We ran hybrid DFT (HSE06) on Zr on Al's site next to Zr on Al's site in α-Al2O3 (space group R-3c) (charge +1, spin 1/2, about D3 symmetry, nucleus: Al with 6 O at 1.84 to 1.97 Å, 3.27 Å from the atom with the most spin, mean of 6 alike) and found that its e²qQ/h of ²⁷Al is 2.40 MHz, its asymmetry parameter of the electric-field-gradient (EFG) tensor is 0.38 and its atomic spin population (Voronoi partitioning) is 0.000 electrons.